First-principles data

1. Ag3PuBr8 (space group R-3m): r²SCAN+rVV10 sizes of spin moments (with spin-orbit coupling, Pu) 3.88 μB, sizes of spin moments (with spin-orbit coupling, Br) 0.09 μB, net spin moment (with spin-orbit coupling) 2.89 μB per formula unit